Computed values

Crystal  Symmetry  System  Functional  Result
orthorhombic NiPd3  Cmmm, No. 65  using the PtPd3 cell parameters  DFT-LDA  density of states within about 0.2 eV of the Fermi level 1.876 states/eV per atom; mean Fermi velocity 2.366 10⁵ m/s; spin polarisation near the Fermi level -57.51 %; largest spin moment on one atom 0.942 μB
Co2AlGe  Fm-3m  -  r²SCAN+SOC  density of states within about 0.2 eV of the Fermi level 0.267 states/eV per atom; largest spin moment on one atom 0.761 μB; largest orbital moment on one atom, in size 0.019 μB